First-principles data

InAs [F-43m], fully relaxed (111)[1-10] shear deformation by r2SCAN => separation of the indium–arsenic neighbours most extended by the load when sheared to 17.5% strain 2.671 Å, separation of the indium–arsenic neighbours most extended by the load when sheared to 21% strain 2.681 Å, separation of the indium–arsenic neighbours most extended by the load when sheared to 24.5% strain 2.693 Å, separation of the indium–arsenic neighbours most extended by the load when sheared to 28% strain 2.706 Å, separation of the indium–arsenic neighbours most extended by the load when sheared to 31.5% strain 2.719 Å, separation of the indium–arsenic neighbours most extended by the load when sheared to 35% strain 2.732 Å